{"compound": "cubic ScPd3 (100) on top of W (100) [Im-3m], fit 3", "method": "r2SCAN+rVV10", "work per unit area to separate the interface into two free surfaces [J m-2]": 4.25, "d_min (film–substrate) [Å]": 2.49, "contact potential difference [eV]": 0.228}
{"compound": "P42/mnm RuO2(100) on F-43m AlP(110)", "method": "r2SCAN+rVV10", "remark": "this method failed a lab check: work of separation", "work per unit area to separate the interface into two free surfaces [J m-2]": 2.11}
{"compound": "cubic Co2FeAl (110) on top of W (110) [Im-3m]", "method": "r2SCAN+rVV10", "work per unit area to separate the interface into two free surfaces [J m-2]": 5.36, "d_min (film–substrate) [Å]": 2.51, "contact potential difference [eV]": -0.120}
{"compound": "a-HfO2 with a W3Ti overlayer", "method": "r2SCAN with HSE06 band edges", "remark": "a learned potential made the glass; doubtful", "Schottky barrier Φ_p [eV]": 4.07}
{"compound": "P63/mmc BN(0001) on I4/mmm Ba2ZrS4(101)", "method": "r2SCAN+rVV10 with HSE06 band edges", "valence-band offset (film minus the substrate) [eV]": -1.27, "conduction-band offset (film minus the substrate) [eV]": 2.88}
{"compound": "trigonal Si3N4 (10-10) grown on monoclinic Bi2In4S9 (100), fit 2", "method": "r2SCAN+rVV10 with HSE06 band edges", "valence-band offset (film minus the substrate) [eV]": 1.18, "conduction-band offset (film minus the substrate) [eV]": 5.02}
{"compound": "C2/c Ta2O5(110) on I4/mmm BaO2(001)", "method": "r2SCAN+rVV10", "work per unit area to separate the interface into two free surfaces [J m-2]": 0.937, "d_min (film–substrate) [Å]": 2.06, "interface dipole [eV]": 1.54}
{"compound": "GaSe (0001) [P-6m2] on top of hexagonal In2Se3 (10-10)", "method": "r2SCAN+rVV10", "work per unit area to separate the interface into two free surfaces [J m-2]": 0.195, "d_min (film–substrate) [Å]": 3.58, "interface dipole [eV]": -0.164}
{"compound": "cubic RbCl (110) grown on tetragonal CuGaSe2 (110)", "method": "r2SCAN+rVV10 with HSE06 band edges", "valence-band offset (film minus the substrate) [eV]": -2.83, "conduction-band offset (film minus the substrate) [eV]": 2.10}
{"compound": "Er3Si5/InAlP2 (001) interface", "method": "r2SCAN with HSE06 band edges", "remark": "this method failed a lab check: a barrier's change between two contacts on one III–V crystal; this method failed a lab check: a barrier's change between two nitrides or other such compounds on Si or Ge; 4f levels left out", "Schottky barrier Φ_n [eV]": 1.26, "Schottky barrier Φ_p [eV]": 0.971}
{"compound": "Fm-3m BaS(100) on Fm-3m SrF2(110)", "method": "r2SCAN+rVV10 with HSE06 band edges", "valence-band offset (film minus the substrate) [eV]": 4.46, "conduction-band offset (film minus the substrate) [eV]": -1.54}
{"compound": "monoclinic HfSe3 (001) grown on cubic Bi2Sn2O7 (110)", "method": "r2SCAN+rVV10 with HSE06 band edges", "valence-band offset (film minus the substrate) [eV]": 1.05, "conduction-band offset (film minus the substrate) [eV]": -1.63}